{"formula": "Pca2_1 ZrO₂ (001) slab in vacuum (6 cation layers)", "case": "polar direction c, O → 2 Cl exchanges at a density of 1 per 27 Å² per surface, face signs follow the as-cut polarization", "xc": "r2SCAN+rVV10", "remark": "not checked against measurements; the film left that phase as it relaxed, and what it became depends on the search", "effective coordination number in cation layer 1 (counted from the polarization's positive face)": 6.3, "effective coordination number in cation layer 2 (counted from the polarization's positive face)": 6.7, "effective coordination number in cation layer 3 (counted from the polarization's positive face)": 6.8, "effective coordination number in cation layer 4 (counted from the polarization's positive face)": 6.8, "effective coordination number in cation layer 5 (counted from the polarization's positive face)": 6.7, "effective coordination number in cation layer 6 (counted from the polarization's positive face)": 6.3}
{"formula": "a free-standing (100) film of 6 cation layers cut from monoclinic (P21/c) HfO2", "case": "with 2 HCl taken up on each face per 27 Å² cell", "xc": "r2SCAN+rVV10", "remark": "not checked against measurements", "effective coordination number in cation layer 1 (counted from the surface, mean of both faces)": 6.7, "effective coordination number in cation layer 2 (counted from the surface, mean of both faces)": 6.8, "effective coordination number in cation layer 3 (counted from the surface, mean of both faces)": 6.8}
{"formula": "isolated slab with 5 metal-atom layers built from bulk P42/nmc Hf₀.₅Zr₀.₅O₂ in the (101) orientation", "case": "Miller indices referred to a 3.6 × 3.6 × 5.2 Å cell, alternating Hf and Zr planes, 5 H₂O adsorbed per 45 Å² cell on each surface", "xc": "r2SCAN+rVV10", "remark": "not checked against measurements; some molecules are loosely bound and turn easily; sensitive to the arrangement of H", "effective coordination number in cation layer 1 (counted from the face with the higher vacuum level)": 6.1, "effective coordination number in cation layer 2 (counted from the face with the higher vacuum level)": 6.3, "effective coordination number in cation layer 3 (counted from the face with the higher vacuum level)": 6.5, "effective coordination number in cation layer 4 (counted from the face with the higher vacuum level)": 6.5, "effective coordination number in cation layer 5 (counted from the face with the higher vacuum level)": 6.1}